Simulation summary

monoclinic ZrO₂ (space group P2₁/c, monoclinic), (Sc_Zr + C_O) complex, charge +1, spin 1, on the O site with 3 Zr at a mean 2.09 Å, about C1 symmetry, nucleus: O with 1 Sc at 2.19 Å and 3 Zr at 2.19 to 2.24 Å, 2.68 Å from the atom with the most spin | DD-PBE0 on HSE06 geometries | ¹⁷O isotropic hyperfine coupling constant -7.88 MHz | anisotropic part b of the ¹⁷O hyperfine interaction (A∥ = a_iso + 2b) -2.43 MHz | nuclear quadrupole coupling constant of ¹⁷O -0.66 MHz | integrated spin magnetization in the atom's Voronoi volume 0.040 electrons
α-Ge, Na_Ge defect, charge -3, Na relaxed off the site, like an interstitial beside a vacancy, no free-carrier scattering | HSE06 (partly with r2SCAN force constants) + T-matrix and Boltzmann transport (remark: the same calculation in r2SCAN missed its lab check on dopants that give free carriers; from a small supercell, whose images affect the defect strongly; rough, as an atom is too loosely held to be harmonic) | lattice contribution to the thermal conductivity at room temperature with 1 × 10¹⁷ defects per cm³ 66.2 W/m·K | lattice thermal conductivity (LTC) with 1 × 10^18 defects/cm^3 at room temperature 64.2 W/m·K | κph (T = 300 K, n_def = 1 × 10¹⁹ cm⁻³) 52.3 W/m·K | lattice heat conductivity for 1 × 10²⁰ defects per cubic centimetre at room temperature 26.2 W/m·K
aqueous conversion of [Ba(C4H5O6)(H2O)8]⁺ (tricapped trigonal prismatic, singlet, ligand bound by 1 carboxyl O, protonated at alcohol O ×2 and carboxyl O) to [Ba(C4H5O6)(H2O)7]⁺ (dodecahedral, singlet, ligand bound by 1 carboxyl O, protonated at alcohol O ×2 and carboxyl O), balanced by liquid water; ligand, in any protonation state: L-tartrate | LC-ωPBE-D3(BJ)/SMD//B3LYP-D4 with no outer waters (remark: not checked against measurements) | standard Gibbs energy change at 25 °C -2.2 kJ mol⁻¹
amorphous SiO₂ surface at a coverage of 4.1 OH per nm², V atom (in C3H7O2V; bonded to 2 O, and to 2 O of the surface) of the adsorbed product of the step O-H* + O-VO(OiPr)2* → (O)2VO(OiPr)* + iPrOH (earlier: VO(OiPr)3 binds at O-H and loses OiPr as iPrOH), coverage 0.69 per nm² | r2SCAN ΔSCF on r2SCAN+rVV10 geometries (remark: not checked against measurements; one small patch, and a learned potential made the glass; the surface is metastable, as it has a lower form; the product may have lower forms; less sure, as electrons probably drifted into a level that the hole pulls down; less sure for a transition metal in a compound) | core-level V 2p3/2 binding-energy shift (relative to V bonded to 4 O in gaseous VO(OiPr)3) 1.22 eV | final-state (screening) part of the V 2p3/2 shift (relative to V bonded to 4 O in gaseous VO(OiPr)3) -0.47 eV
GaN(0001), with three F for every four top Ga atoms, ligand transfer F* + SiCl2(CH3)2 → Cl* + SiFCl(CH3)2, which hands Cl to a top Ga atom (originally bonded to 3 N and 3 F), 1.40 nm² cell | r2SCAN+rVV10 (remark: other bonds change too; the polar slab has an unscreened field) | net Bader charge on the reacting Ga atom at the saddle point 1.67 e | net Bader charge on the reacting F atom at the saddle point -0.82 e | net Bader charge on the reacting Si atom at the saddle point 2.89 e | net Bader charge on the reacting Cl atom at the saddle point -0.61 e
RuAl (space group Pm3̄m, cubic), atomic Cl_ads on the (110) face, unreconstructed, with the step along [1-11], on the vicinal (5 4 -1) surface with terraces 10.9 Å wide, one Cl per 10.3 Å of step, with Cl in the terrace's middle, bonded to 1 Al of the terrace | DFT (PBEsol) | perpendicular distance d⊥ above the bulk-terminated terrace 2.20 Å | nearest Cl–Al separation 2.22 Å
pristine copper (111) substrate, surface Cu atom (bonded to 9 Cu, and to O of the adsorbate; 0.1 Å above the adsorbate-free surface's top heavy atom; one of 4 alike) beside intact adsorbed Sn(OMe)4, coverage 1.14 per nm² | r2SCAN ΔSCF on r2SCAN+rVV10 geometries (remark: its lab check passed, but had no case like this; partly dissociated, with a bond stretched by over 18%) | Cu 2p3/2 BE (vs. EF, one-point calibration to experiment) 932.40 eV | XPS chemical shift of Cu 2p3/2 from the substrate component -0.40 eV | Cu 2p3/2 initial-state shift vs. the substrate line -0.45 eV | final-state relaxation term in BE(Cu 2p3/2) − BE(substrate Cu 2p3/2) 0.05 eV
zinc-blende ZnS(110) with one H₂S per top-layer Zn, one third dissociated to SH + H, adsorbed product of the step S-H* + Si2Cl6 → S-Si(SiCl3)Cl2* + HCl (SiCl3 = trichlorosilyl), coverage 0.82 per nm² | r2SCAN on r2SCAN+rVV10 geometries (remark: the surface is metastable, as it has a lower form; the product may have lower forms) | ΔVL on adsorption with respect to the adsorbate-free substrate 0.28 eV